Si dangling bond (backed by two Si and one O) near the interface of SiO2 on Si(001) (model 3), at a depth of 0.8 Å in the Si from interface 2 by DFT-HSE06 (remark: one site in one model; this method failed its lab check) → vertical charge transition level above the Si VBM (charge +1 → 0) 0.84 eV, relaxation energy after the vertical transition from charge +1 to 0 0.29 eV, vertical charge transition level above the Si VBM (charge 0 → +1) 0.06 eV, relaxation energy after the vertical transition from charge 0 to +1 0.49 eV, configuration-coordinate difference ΔQ between the +1 and 0 charge states 3.0 amu^½ Å